Calculated properties

When tetragonal LaAuGa₆ in No. 123 (biaxially strained by -1% in the (100) plane) is calculated with hybrid DFT (HSE06), the average volume per atom is 20 Å3/atom.
When tetragonal ZrAuAl₂ in No. 123 is calculated with LAK, the average volume per atom is 18 Å3/atom.
When Sr2LaNi in P4mm is calculated with hybrid DFT (HSE06), the DOS within ~0.2 eV of E_F is 0.839 states/eV per atom and the average Fermi velocity is 3.016 10⁵ m/s.
When triclinic TaNbAsP₃ in No. 1 is calculated with r²SCAN+rVV10+SOC (remark: doubtful: it includes the strain energy of another functional's geometry), the TaNbAs₄–TaNbP₄ mixing energy (Cm endmembers as reference) is 8.779 meV atom⁻¹.
We ran SevenNet-l3i5 (machine-learned potential) on tetragonal Sr₂HfSe₄ in No. 139 and found that its lowest optical phonon frequency at Γ (imaginary shown as negative) is -41.36 1/cm.
We ran MACE-MPA-0 (machine-learned potential) on tetragonal Mo₂AlSb₃ in No. 115 and found that its lowest optical phonon frequency at Γ (imaginary shown as negative) is 91.20 1/cm.
We ran sX-LDA on tetragonal ZrAgGa₂ in No. 123 and found that its computed band gap is 0.0 eV.
We ran MACE-MPA-0 (machine-learned potential) on orthorhombic Au₃Ag₄ in No. 71 (uniaxial strain ∥ [010]: +2.4%) and found that its E(ε) − E(0) is 1.538 meV atom⁻¹ and its stress along the uniaxial loading direction (positive for tension) is 1.179 GPa.